First-principles data

| Compound | System | measured | Theory | Cell parameter a [Å] | Crystallographic density Dx [g/cm³] | Mean distance to the closest neighbouring atom [Å] | d_min(O–first shell) [Å] | First-shell O bond distance (max.) [Å] | Relative volume change [%] |
|---|---|---|---|---|---|---|---|---|---|
| cubic perovskite BaBiO₃ | at 2 gigapascals | BaBiO3 (orthorhombic) at ambient pressure: density 7.88 g/cm³ | r2SCAN | 4.351 | 7.946 | 2.356 | 2.176 | 2.176 | -1.574 |